Calculated properties

Formula & Case & Method & Remark & Result \\
\hline
amorphous Si3N4 with 4.3 NH2 and 4.3 NH per nm² & reaction N-H* + Mo(NtBu)2(NMe2)2 → N-Mo(NtBu)2(NMe2)* + HNMe2 (Mo(NtBu)2(NMe2)2 = bis(tert-butylimido)bis(dimethylamido)molybdenum) at a full inhibitor layer of acetylacetone (enol) (bound by Hacac + NH2* → C5H7O2* + NH3; 3.4 per nm²), 1.16 nm² cell & HSE06-D3(BJ)//r2SCAN+rVV10 & not checked against measurements; from a constrained structure, not a true saddle; its edge-sharing tetrahedra may be unusually reactive; one patch of a glass that a learned potential made; the slab has a lower form & apparent activation energy relative to the separated reactants 6.74 eV; ΔE_TS = E_TS(with inhibitor) − E_TS(without inhibitor), best site on each surface 7.24 eV \\
bare W(110) & reaction SiH2(NEt2)2 → SiH(NEt2)2* + H* (SiH2(NEt2)2 = bis(diethylamino)silane) at a full inhibitor layer of butanethiol (bound by BuSH → C4H9* + S* + ½ H2; 2.7 per nm²), less one molecule per cell,, 1.48 nm² cell & r2SCAN+rVV10 & not checked against measurements; an unconfirmed saddle & apparent activation energy relative to the separated reactants -3.15 eV; ΔE_TS = E_TS(with inhibitor) − E_TS(without inhibitor), best site on each surface 0.80 eV \\
bare Ru(0001) & reaction Ru(C6H6)(chd) → C12H13Ru* + H* (by C-H scission; Ru(C6H6)(chd) = (benzene)(1,3-cyclohexadiene)ruthenium) at a full inhibitor layer of butanethiol (bound by BuSH → C4H9S* + ½ H2; 5.7 per nm²), less one molecule per cell,, 1.57 nm² cell & r2SCAN+rVV10 & not checked against measurements; an unconfirmed saddle & apparent activation energy relative to the separated reactants 0.82 eV; energy barrier with respect to the adsorbed state 1.48 eV; ΔE_TS = E_TS(with inhibitor) − E_TS(without inhibitor), best site on each surface 3.94 eV \\
amorphous SiO2 with 4.1 OH per nm² & reaction O-[C3H9Si]* + MoO2Br2 → O-MoO2Br* + [C3H9Si]Br at a full inhibitor layer of (dimethylamino)trimethylsilane (bound by SiMe3(NMe2) + H* → SiC3H9* + C2H7N; 2.8 per nm²), less one molecule per cell,, 1.45 nm² cell & r2SCAN+rVV10 & not checked against measurements; one patch of a glass that a learned potential made; the slab has a lower form & apparent activation energy relative to the separated reactants 1.06 eV; energy barrier with respect to the adsorbed state 1.61 eV; adsorbed-product state energy with respect to the isolated reactants -0.28 eV; reaction energy to the fully separated products, referenced to the separated reactants 0.32 eV \\